Computed values

| Compound | Space group | System | Theory | Result |
|---|---|---|---|---|
| tetragonal TiNiCu(110) slab | No. 107 | thickness t = 6.5 Å | LDA | surface energy per unit area 2.1 J m⁻² |
| InGa5N6 | P3m1 | neutral Ga vacancy (site 5 of 5), 36-atom cell | r²SCAN | net spin magnetization integrated over the cell 3 μ_B; largest single-site spin moment (m_max) 0.281 μ_B |
| WGeSi | Cmcm | (001) surface, 4.6 Å film | GGA-PBE | surface energy per unit area 1.8 J m⁻² |
| layered lithium cobalt oxide | - | - | HSEsol | calculated largest gap near E_F 4.117 eV; calculated E_LUMO − E_HOMO 4.117 eV |